Calculated properties

At the r²SCAN level, a Te substitutional on Cu in delafossite CuGaO$_{2}$ (25% Te) shows a cell length a of 2.965 Å, a c-axis length of 18.06 Å, a ⟨d$_{NN}$⟩ (dopant site, 2-fold coordination) of 2.099 Å and a relative variation of the volume per atom of 4.383 %.
According to PBEsol, the (101) surface plane of Rb$_{2}$ZrCl$_{4}$Br$_{2}$ (space group I4/m) (6.0 Å film) has a surface formation energy of 0.06 J m⁻².
At the r²SCAN level, the (100) surface plane of Ti$_{4}$Al (space group Imma) (4.4 Å film) shows an avg. NN distance r$_{NN}$ of 2.632 Å, a distance between the top and bottom atomic planes of the slab of 2.165 Å and a shortest interatomic distance of 2.531 Å.
According to LDA, the (010) surface plane of NiAsS (space group Pca2$_{1}$) (16.8 Å film) has a work function Φ of 4.93 eV.
At the r²SCAN level, the (11$\bar{2}$0) surface plane of In$_{2}$Al$_{2}$NP$_{3}$ (space group P3m1) (5.8 Å film) shows an IP of 5.57 eV.
At the LDA level, the (001) surface plane of VNiGe (space group P2$_{1}$/m) (13.4 Å film) shows a calculated bandgap of 0.00 eV.
According to r²SCAN, the (100) surface plane of Rh$_{4}$Co (space group C2/m) (11.4 Å film) has a net magnetization of 0.75 Bohr magnetons per atom.
At the HSE06 level, Hf3TiPd2 (space group P4mm) shows a density of states within about 0.2 eV of the Fermi energy of 0.499 states/eV per atom.
According to vdW-DF-C09, substitutional S in rhombohedral graphite (C) (space group R$\bar{3}$m) (1 in 64) (remark: doubtful: it includes the strain energy of another functional's geometry) has an energy of substitution of 3.65 eV.
According to r²SCAN, a Si substitutional on As in Ga$_{6}$N$_{2}$P$_{3}$As (space group P3m1) (1 in 4) has a cell length a of 3.658 Å, a c-axis length of 18.09 Å, a ⟨d$_{NN}$⟩ (dopant site, 4-fold coordination) of 2.339 Å and a relative variation of the volume per atom of -0.427 %.
According to PBEsol, a neutral Ag vacancy in Cs2LuAgCl6 (space group Fm-3m) (40-atom cell, from the pure elements) (remark: doubtful) has an E$_{f}$ of 1.01 eV.
At the optB86b-vdW level, the (100) surface plane of CaNiRuGe$_{2}$ (space group I$\bar{4}$m2) (6.0 Å film) shows a work function Φ of 4.30 eV.
According to r²SCAN, the (100) surface plane of La$_{2}$TaN$_{3}$O (space group Immm) (9.9 Å film) has an IP of 3.01 eV.
According to PBEsol+SOC, the (100) surface plane of UNiSb$_{2}$ (space group P4/nmm) (8.6 Å film) (remark: doubtful: the cells may be in different spin or electronic states, so their differences needn't come from the stated change) has a net magnetization of 0.38 Bohr magnetons per atom.
According to MACE-MPA-0 (machine-learned potential), ordered Sr$_{2}$AlGeAs$_{0.5}$P$_{0.5}$ (space group Pm) has a K$_{0}$ of 34 GPa.
According to HSE06, a Cd substitutional on In in AgZn$_{2}$InTe$_{4}$ (space group I$\bar{4}$2m) (1 in 4) has an energy of substitution of 0.79 eV.